{"compound": "amorphous gallium-zinc oxide (1:2 Ga:Zn)", "system": "Zn atom (bonded to 3 O; to 4 O without the defect; 1.96 Å from the defect) at an O vacancy with one H 2.4 Å away (charge -1; as H on metal; the missing O was bonded to 1 Ga and 3 Zn; the metals nearest to the vacant site are Zn at 1.6 Å, Ga at 1.8 Å, Zn at 2.0 Å, Zn at 2.5 Å and Zn at 3.5 Å)", "method": "LAK on r²SCAN geometries", "remark": "such values missed their lab check; a learned potential made the glass; metals trap two of the electrons, and in HSE06 such forms are almost never as stable as charge +1", "⁶⁷Zn quadrupolar coupling constant C_Q [MHz]": 17.7}
{"compound": "amorphous indium-zinc oxide (1:2 In:Zn)", "system": "Zn atom (bonded to 3 O at 1.85 to 1.91 Å), no defects, quench #7", "method": "LAK on r²SCAN geometries", "remark": "such values missed their lab check; a learned potential made the glass", "⁶⁷Zn quadrupolar coupling constant C_Q [MHz]": 56.2}
{"compound": "In-Ga-Zn oxide (amorphous, 1:3:6 metal atomic ratio)", "system": "Zn atom (bonded to 6 O at 2.08 to 2.46 Å), no defects, quench #6", "method": "LAK on r²SCAN geometries", "remark": "such values missed their lab check; a learned potential made the glass", "⁶⁷Zn quadrupolar coupling constant C_Q [MHz]": -14.8}
{"compound": "amorphous gallium-zinc oxide (1:5 Ga:Zn)", "system": "Zn atom (bonded to 3 O; to 4 O without the defect; 1.61 Å from the defect) at an O vacancy with one H 2.5 Å away (charge -1; as H on metal; the missing O was bonded to 1 Ga and 3 Zn; the metals nearest to the vacant site are Ga at 1.6 Å, Zn at 1.6 Å, Zn at 1.7 Å, Zn at 2.5 Å and Ga at 3.2 Å)", "method": "HSE06 on r²SCAN geometries", "remark": "such values missed their lab check; a learned potential made the glass; metals trap two of the electrons, and in HSE06 such forms are almost never as stable as charge +1", "⁶⁷Zn quadrupolar coupling constant C_Q [MHz]": 32.0}